Computed values

## tetragonal TaRu3 (#139), constrained to the TaAl3 lattice
GGA-PBEsol results
density of electronic states g(E) within roughly 0.2 eV on either side of the Fermi level: 1.256 states/eV per atom
Fermi-surface average of v_F: 3.617 10⁵ m/s
VRH shear modulus G: 101.5 GPa
Young's modulus (Voigt–Reuss–Hill average): 261.0 GPa
C11: 323.9 GPa
C12: 215.6 GPa